Simulation summary

Formula	System	Theory	Remark	Uncorrected reaction energy for N uptake by the stoichiometric interface from N2 at 0 K [eV per N added]
short-circuited Mo(110)/ZrO2(001)/Mo(110) capacitor with a polar Pca2_1 film	8 cation planes thick, bcc Mo strained to fit the film, abrupt single-domain model, polarization counted from cubic fluorite, with 1/2 N added for each outermost cation at its top interface, polarized away from the top interface	PBEsol with a finer k-mesh on r2SCAN+rVV10 geometries	not checked against measurements; includes any change in the interface's reconstruction	-2.03
orthorhombic (Pca2_1) Hf0.5Zr0.5O2(001) ferroelectric capacitor with Ta-terminated TaN(111) electrodes at zero bias	cation-ordered alloy, 8 cation planes thick, rocksalt TaN coherently strained to the film, sharp interfaces, no domain walls, P with respect to cubic fluorite, nitrogen excess of 1/2 per outermost cation at the upper interface, P away from that interface	r2SCAN+rVV10	not checked against measurements; an electrode reconstructed; an electrode reconstructed in the reference capacitor; includes any change in the interface's reconstruction	-4.17